DFT results

Hf2NbSe3Te3 in P3m1 | r²SCAN+rVV10 | a-axis length 3.756 angstrom | c lattice constant 19.65 angstrom | density 7.398 g/cm^3 | mean NN distance 2.739 angstrom